Computed values

The initial uptake of tricarbonyl(2,3-dimethylbutadiene)ruthenium after the inhibitor (dimethylamino)trimethylsilane (100 Pa; a layer with a one-molecule gap in each cell wherever it stays) on bare Ru(0001) versus amorphous Si3N4 with 4.3 NH2 and 4.3 NH per nm² (precursor pressure at the surface 10 Pa) was studied in transition-state theory on optB88-vdW//r²SCAN+rVV10 (no better than guessing on published processes) (remark: r2SCAN+rVV10 missed its lab check on sticking probabilities; first steps on ideal surfaces, not a film's selectivity; one patch of a glass that a learned potential made; the slab has a lower form; this approach missed its lab check on selectivity; uptake on Ru(0001) may be too high), where its log10 of the uptake rate on Ru(0001) over that on Si3N4 (150 °C) equals 14.2, its log10 of the uptake rate on Ru(0001) over that on Si3N4 (250 °C) equals 12.3 and its log10 of the uptake rate on Ru(0001) over that on Si3N4 (350 °C) equals 11.0. An O atom (bonded to 1 In, 1 Ga and 1 Zn; 2.89 Å from the defect) at an O vacancy (charge 0; the missing O was bonded to 1 In, 1 Ga and 1 Zn; nearest metals Ga at 1.6 Å, In at 2.4 Å, Zn at 2.5 Å, Zn at 2.8 Å and In at 3.0 Å) in a-InGaZnO4 (cooling rate 270 K/ps) was studied in DFT-r2SCAN (remark: not checked against measurements; a learned potential made the glass; it may ionize in a larger cell; with the core hole its sign may differ), where its initial-state O 1s binding-energy shift (relative to its element's mean in the defect-free film) equals -0.08 eV and its initial-state O 1s binding-energy shift (relative to the same atom without the defect) equals -0.07 eV. Within ωB97M-V//PBE0-D3(BJ), the gas-phase reaction AsCl2(OMe) → AsCl2 + OMe (remark: not checked against measurements) is found to have a bond dissociation enthalpy at 298 K of 303.6 kJ/mol, a Gibbs energy of reaction at 298 K and 1 bar of 253 kJ/mol, a Gibbs energy of reaction at 500 K and 1 bar of 217 kJ/mol and a Gibbs energy of reaction at 700 K and 1 bar of 182 kJ/mol. Within HISS, gold on the silicon site (Au_Si) in alpha-quartz silica (spin magnetic moments of 1 and 0 μB in charge states -2 and -3, respectively, metastable in charge state -2) (remark: an unsure charge correction) is found to have a mass-weighted displacement ΔQ between the charge states (-2/-3) of 15.69 amu^½ Å and a largest displacement of an atom between the charge states (-2/-3) of 1.28 Å. The reaction Si (adatom) + Ge (top layer) → Si (top layer) + Ge (adatom) (an adatom's exchange into the top layer) on clean germanium (001) surface with a 2×1 reconstruction (A = 2.56 nm² per surface cell) was studied in transition-state theory on r²SCAN+rVV10 (remark: not checked against measurements), where its log10 of the rate constant of crossing the barrier in s⁻¹ (300 °C) equals 6.7, its log10 of the rate constant of crossing the barrier in s⁻¹ (400 °C) equals 7.6 and its log10 of the rate constant of crossing the barrier in s⁻¹ (500 °C) equals 8.3. Within r²SCAN on r²SCAN+rVV10 geometries, a C atom (in C4O4W; bonded to O and W, and to Ir of the surface) of reacted W(CO)6 (split into C4O4W (on Ir) and 2 × CO (on Ir)) on pristine Ir(111) (adsorption density 0.98 nm⁻²) (remark: other products may be lower) is found to have a Bader charge of C (ground state) of 0.73 e, a Bader charge of C (with the core hole, counting its charge) of 0.06 e and an adsorbate's gain of Bader electrons with the core hole (which overstates the charge transfer) of 1.06. gaseous SiCl3(NHtBu)⁻ (doublet, anion of: (tert-butylamino)trichlorosilane) was studied in ωB97X-D3(BJ), where its shortest Si-Cl distance (center to ligand) equals 2.142 Å, its longest Si-Cl distance (center to ligand) equals 2.311 Å, its Si-N distance equals 1.729 Å, its smallest Cl-Si-Cl angle equals 97 degrees, its largest Cl-Si-Cl angle equals 158 degrees and its smallest Cl-Si-N angle equals 91 degrees. Gold on the titanium site (Au_Ti) in rock-salt titanium nitride was studied in RPBE (remark: not checked against measurements), where its relaxation volume equals 8.4 Å³, its slope of the formation energy with tensile biaxial strain in the (001) plane (minimum over orientations) equals -215 meV/%, its slope of the formation energy with tensile biaxial strain in the (001) plane (maximum over orientations) equals -208 meV/%, its slope of the formation energy with tensile strain under uniaxial stress along [100] (minimum over orientations) equals -90 meV/% and its slope of the formation energy with tensile strain under uniaxial stress along [100] (maximum over orientations) equals -85 meV/%. single Sc atom on freestanding pristine monolayer 1T-ZrS2 was studied in HSE06+rVV10 on r²SCAN+rVV10 geometries (remark: the same calculation in r2SCAN+rVV10 missed its lab check; may not be converged), where its binding energy (at its deepest site, against the free atom, positive if bound) equals 4.34 eV and its energy relative to the free atom (at the transition state for passing through) equals -1.56 eV. CHC(a) → CH(a) + C(a) on Rh(111) precovered with 4.0 × 10¹⁴ I atoms/cm² (in-plane cell area 1.01 nm²) was studied in r²SCAN+rVV10//rev-vdW-DF2 (remark: not checked against measurements; the slab's lower magnetic state isn't used), where its reaction energy (each species adsorbed separately) equals -0.51 eV. Within DFT-r2SCAN, a Zn atom (bonded to 4 O; 3.87 Å from the defect) at interstitial H (charge -1; as a hydroxyl; nearest metals Zn at 2.4 Å, Zn at 2.4 Å, Zn at 2.4 Å, Ga at 2.9 Å and Zn at 2.9 Å) in amorphous Ga-Zn oxide (Ga:Zn = 1:5) (remark: such values missed their lab check; a learned potential made the glass; metals trap two of the electrons, and in HSE06 such forms are almost never as stable as charge +1) is found to have a quadrupole coupling C_Q of ⁶⁷Zn of 39.4 MHz and a field-gradient asymmetry η of 0.39. Within HSE06//r²SCAN+rVV10, the removal of one surface atom as H2O(g) on fluorinated α-Al2O3 (0001) surface with 15.3 bridging F/nm², after uptake of 4.4 HF/nm² (surface area of 1.37 nm² per cell) (remark: not checked against measurements; a rebuilt layer, which a real surface needn't reach; an upper bound) is found to have a removal energy (at the easiest site found, with any ligands taken from the surface) of 1.05 eV. Within detailed balance with unit sticking on optB88-vdW//rev-vdW-DF2, CH3CH2CH3 adsorbed on the Ru(10-15) surface (remark: the same calculation in rev-vdW-DF2 missed its lab check on binding energies) is found to have a log10 of the desorption rate constant in s⁻¹ (200 °C) of 9.1, a log10 of the desorption rate constant in s⁻¹ (300 °C) of 10.3 and a log10 of the desorption rate constant in s⁻¹ (400 °C) of 11.1. The reaction SiH2CH3* → SiH* + CH4(g) (elimination from an adsorbed fragment; the group's CH3 leaves with one of its own H atoms) at two bonded surface atoms (Si-SiH2CH3 and Si-H) on otherwise H-terminated Si(110) (A = 1.25 nm² per surface cell) was studied in r²SCAN+rVV10 (remark: not checked against measurements), where its activation barrier (from the start of the path) equals 2.76 eV and its reverse barrier (from the adsorbed products) equals 0.94 eV. (001)-oriented polar orthorhombic Hf0.5Zr0.5O2 (space group Pca2_1) between short-circuited (110)-oriented molybdenum electrodes (8 cation planes thick, ordered alloy, bcc Mo strained to fit the film, abrupt single-domain model, polarization counted from cubic fluorite, with 1/2 O added and 1/2 H added for each outermost cation at its top interface, polarized away from the top interface) was studied in r²SCAN+rVV10 (remark: the same calculation in HSE06 missed its lab check), where its electron barrier (interface that the polarization points away from) equals 1.82 eV, its electron barrier (interface that the polarization points toward) equals 1.42 eV, its hole barrier (interface that the polarization points away from) equals 2.78 eV and its hole barrier (interface that the polarization points toward) equals 3.18 eV. Within DD-PBE0 + transition-state theory with r²SCAN prefactors, an O vacancy in amorphous In-Ga-Zn oxide (In:Ga:Zn = 1:3:2) (mean over samples) (remark: a learned potential made the glass; not checked against measurements) is found to have a log10 of the defect's diffusivity in cm²/s (charge +2, at 100 °C) of -23.3, a log10 of the defect's diffusivity in cm²/s (charge +2, at 200 °C) of -18.6, a log10 of the defect's diffusivity in cm²/s (charge +2, at 300 °C) of -15.6 and a log10 of the defect's diffusivity in cm²/s (charge +2, at 400 °C) of -13.5.